Simulation summary

Li (space group Im-3m) / HSE / calculated band gap: 0.0 eV; vs experimental value: band gap 0 eV (bcc, a metal, no gap)
ordered SrPtSi0.5Ge2.5 (space group Amm2, #38) / rMS-RPBEl / calculated band gap: 0.0 eV
Mg3Pb3Se2Te4 (space group P3m1, #156) / WC / calculated band gap: 0.5 eV
Ga2Al4Sb5P (space group P3m1, #156) / HSE / calculated band gap: 0.6 eV
C7H7IN2S (space group P-1, #2), external pressure of 2 GPa / HSEsol / calculated band gap: 3.9 eV
MgZn5Se2Te4 (space group P3m1, #156) / TASK / calculated band gap: 2.1 eV
KAg3ZrSe2S2 (space group Cmm2), +3% biaxial strain in the (001) plane / AM05 / calculated band gap: 1.3 eV
TiNi4Cd3 (space group I4/mmm, #139) / AM05 / calculated band gap: 0.0 eV